Simulation summary

| Formula | Symmetry | Functional | Remark | Result |
|---|---|---|---|---|
| O6 Ra1 Te1 Ti1 | #163 | r²SCAN shifted to the HSE06 gap | - | refractive index at 589 nm (E ⊥ c) 1.96; refractive index at 589 nm for light polarized along c 1.88 |
| Fe1 Ru6 V5 | #65 | r²SCAN | - | ρλ product along the least favorable axis 10.2 ×10⁻¹⁶ Ω m²; spin polarisation of the current -50 % |
| Co1 Mn8 | #139 | r²SCAN | - | EFG tensor eigenvalue Vzz for Co -1.21 ×10²¹ V/m²; η of the EFG at Co 0.00; unsigned quadrupole coupling constant (QCC) of Co 12.3 MHz; position of the highest-frequency peak in the cobalt NQR spectrum 2.63 MHz |
| BaHfTe3 | Pnma | r²SCAN+rVV10 | - | elastic shear modulus 22.3 GPa; E-modulus 56.2 GPa; Poisson's ratio σ 0.26; mass per unit volume 6.98 g/cm³; B 38.6 GPa; A^U 0.95 |
| Ca1 Ir1 La1 Ni1 | #38 | r²SCAN | metallic, and in good metals electrons carry most of the heat | Pugh ratio (K/G) 2.13; speed of sound (longitudinal) 3.38 km s⁻¹; transverse sound velocity 1.82 km s⁻¹; Debye velocity 2.03 km s⁻¹; T_Debye 212 K; theoretical minimum κL 0.48 W m-1 K-1 |
| Ba3 Cl4 F4 Pb1 | #99 | HSE06 | - | theoretical minimum vertical gap between the valence and conduction bands 5.62 eV; theoretical band gap with SOC 4.93 eV; theoretical minimum direct band gap with spin-orbit coupling 4.96 eV |
| C7H10FN3O3S | #2 | r²SCAN+rVV10 | - | elastic constant C45 -0.7 GPa; elastic constant C46 1.0 GPa; elastic constant C56 0.4 GPa |
| Ta6WFe | I4/mmm | r²SCAN | - | Fermi-level DOS projected onto Ta 5d orbitals (per eV per Ta atom) 0.60; Fermi-level DOS projected onto W 5d orbitals (per eV per W atom) 0.50; Fermi-level DOS projected onto Fe 3d orbitals (per eV per Fe atom) 0.60 |
| Br2 Er1 S2 Sm1 | #25 | r²SCAN+rVV10 | - | intralayer electron effective mass 0.86 m0; electron density-of-states effective mass 1.1 m0; effective density of states in the conduction band at 300 K 2.8e+19 cm^-3; energy separation to the next conduction band 0.30 eV; hole effective mass mh* 0.53 m0; in-plane hole effective mass 0.36 m0 |
| LaYCrN4 | P21/m | r²SCAN | - | effective mass of electrons 1.80 m0 |
| Rb3KW2S8 | P-3m1 | r²SCAN+rVV10 | - | effective mass of electrons 2.00 m0 |
| V2 Zn1 | #11 | r²SCAN | - | EFG tensor eigenvalue Vzz for Zn 3.89 ×10²¹ V/m²; η of the EFG at Zn 0.28; unsigned quadrupole coupling constant (QCC) of Zn 11.5 MHz; position of the highest-frequency peak in the zinc NQR spectrum 3.39 MHz |
| Zr6IrAl2 | P-62m | r²SCAN | - | V/N 20.9 Å^3/atom |
| Rh1 Ru4 Zr5 | #123 | r²SCAN | - | theoretical band gap 0.00 eV |
| C13H19AlCl2N2 | C2/c | r²SCAN+rVV10 | - | mean Bader atomic volume of nitrogen 14.5 Å³; mean Bader atomic volume of hydrogen 7.2 Å³; mean Bader atomic volume of aluminum 4.6 Å³; mean Bader atomic volume of carbon 9.8 Å³; mean Bader atomic volume of chlorine 37.8 Å³ |
| Am1 Hf1 K1 O6 Zr1 | #8 | r²SCAN shifted to the HSE06 gap | - | RI (long-wavelength limit) 1.96; ε∞ 3.83; n at 589 nm 1.99; zero-frequency electronic birefringence Δn(0) 0.053; birefringence (λ = 589 nm) 0.057; Abbe number 32 |